Calculated properties

1. perovskite SrHfO3 with 1 Mg for Hf and 1 O vacancy in 8 formula units, lowest arrangement found, stress-free, space group P1, pseudocubic axes a ≤ b ≤ c: LDA (remark: not checked against measurements; includes local shifts around the defects) average polar displacement of Hf along a 0.036 Å, average polar displacement of Hf along b 0.014 Å, average polar displacement of Hf along c 0.007 Å, ionic contribution to the polarization based on formal charges 4.5 μC cm⁻²